With r²SCAN, we obtain for La2RuZn2 intermetallic (C2/m) a plasma energy ħω_p of 2.73 eV, a √⟨v_F²⟩ of 3.20 ×10⁵ m/s, a bulk resistivity × electron mean free path of 23.0 ×10⁻¹⁶ Ω m², a minimum unscreened plasma frequency of 2.18 eV, a maximum plasma energy ħω_p of 3.16 eV and a product of resistivity and electron mean free path along the most favourable axis of 18.0 ×10⁻¹⁶ Ω m².
With r2SCAN+U, we obtain for La3CoO7 (lanthanum cobalt oxide) (Cmcm) a plasma energy ħω_p of 0.83 eV, a √⟨v_F²⟩ of 1.36 ×10⁵ m/s, a bulk resistivity × electron mean free path of 107 ×10⁻¹⁶ Ω m², a minimum unscreened plasma frequency of 0.56 eV, a maximum plasma energy ħω_p of 1.15 eV and a product of resistivity and electron mean free path along the most favourable axis of 62.9 ×10⁻¹⁶ Ω m².
With r²SCAN, we obtain for Hf2GaGe3 (hafnium gallium germanide) (Amm2) a plasma energy ħω_p of 4.21 eV, a √⟨v_F²⟩ of 7.21 ×10⁵ m/s, a bulk resistivity × electron mean free path of 21.2 ×10⁻¹⁶ Ω m², a minimum unscreened plasma frequency of 3.21 eV, a maximum plasma energy ħω_p of 5.40 eV and a product of resistivity and electron mean free path along the most favourable axis of 13.9 ×10⁻¹⁶ Ω m².
With r²SCAN, we obtain for Sc11Ag4Al9 intermetallic (Cmmm) a plasma energy ħω_p of 2.42 eV, a √⟨v_F²⟩ of 2.75 ×10⁵ m/s, a bulk resistivity × electron mean free path of 25.7 ×10⁻¹⁶ Ω m², a minimum unscreened plasma frequency of 1.77 eV, a maximum plasma energy ħω_p of 3.32 eV and a product of resistivity and electron mean free path along the most favourable axis of 14.9 ×10⁻¹⁶ Ω m².